HSE predicts that Zn on Hf's site in HfSiO4 (space group I41/amd) (net spin 1 μB at charge -1 and 0 μB at charge -2) (remark: one charge is never the lowest (negative U); such energies were too low in their lab check) has an Eem for electron capture at q = -1 (vertical, if radiative) of 4.86 eV, a vertical optical ionization energy, electron to the conduction band, initial charge state -2 of 6.99 eV, a vertical optical emission energy, defect to valence band, charge -2 before capture of 0.25 eV and a vertical photoionization energy for hole emission from charge state -1 of 2.38 eV.
r²SCAN predicts that Zn-site Co in zinc-blende ZnS (net spin 3 μB at charge 0 and 2 μB at charge -1) (remark: such energies were too low in their lab check) has an Eem for electron capture at q = 0 (vertical, if radiative) of 0.16 eV, a vertical optical ionization energy, electron to the conduction band, initial charge state -1 of 0.68 eV, a vertical optical emission energy, defect to valence band, charge -1 before capture of 2.03 eV and a vertical photoionization energy for hole emission from charge state 0 of 2.55 eV.
HISS gives O-site Cl in monoclinic ZrO2 (on the O site with 3 Zr neighbours at a mean 2.09 Å, net spin 1 μB at charge 0 and 0 μB at charge -1) (remark: a lower electronic state was found; the host also self-traps holes; such values missed their lab check) a vertical optical emission energy, defect to valence band, charge -1 before capture of 5.26 eV.
HSE gives a vacancy–Sn defect pair (V_In–Sn_In) in bixbyite In2O3 (on the In site with 6 O neighbours at a mean 2.18 Å and the In site with 6 O neighbours at a mean 2.19 Å, net spin 1 μB at charge +1 and 0 μB at charge 0) (remark: one charge is never the lowest (negative U); a lower electronic state was found; the host also self-traps holes; such energies were too low in their lab check) a vertical optical emission energy, defect to valence band, charge 0 before capture of 0.48 eV.